Simulation summary

We ran HSE06 on the La(Hf)–Zr(Hf) complex in hafnium oxide HfO2 [Pca2_1, orthorhombic] (charge 0, spin 1/2, about C1 symmetry, nucleus: Hf with 7 O at 2.03 to 2.26 Å, 4.01 Å from the atom with the most spin) (remark: a lower, rearranged state exists; the electron may be partly the host's own; the isotropic part lacks core polarization) and found that its ¹⁷⁷Hf HFC principal value Aii (lowest in magnitude) is 8.25 MHz, its intermediate-magnitude principal value of the ¹⁷⁷Hf hyperfine tensor is 8.47 MHz and its largest-magnitude principal value of the ¹⁷⁷Hf hyperfine tensor is 23.4 MHz.

We ran HSE06 on Zn(Hf) in hafnium zirconium oxide HfZrO4 [Pc, monoclinic] (polar orthorhombic phase, Hf and Zr in alternate (001) planes, charge -1, spin 1/2, about C1 symmetry, nucleus: Hf with 7 O at 2.02 to 2.26 Å, 2.26 Å from the atom with the most spin) (remark: this charge is never the stable one; the isotropic part lacks core polarization) and found that its ¹⁷⁷Hf HFC principal value Aii (lowest in magnitude) is -14.1 MHz, its intermediate-magnitude principal value of the ¹⁷⁷Hf hyperfine tensor is -15.0 MHz and its largest-magnitude principal value of the ¹⁷⁷Hf hyperfine tensor is -16.6 MHz.